Simulation summary

Compound, Space group, Functional, Average electron effective mass [m_e]
Ba4LaO12Ru3, #8, DFT (r2SCAN), 11.00
Ca2ClN, #166, DFT (r2SCAN), 0.60
CrO8P2Sr, #2, r2SCAN+U, 30.00
C16H10Br2F4N6O2, #2, r2SCAN+rVV10, 3.50
N4SSr8, #216, r2SCAN+rVV10, 1.60
TaSbO4, Cmc21, DFT (r2SCAN), 1.60
Cl6H2Pu, #15, r2SCAN+rVV10, 34.00
C12H8O2, #14, r2SCAN+rVV10, 2.50